Crystal	Symmetry	Case	Method	Theoretical smallest direct gap [eV]
PtSe₆Sn₂	P3̄1m	ε_biax = +1.5% in the (0001) plane, all other strains zero	DD-RSH-CAM	1.689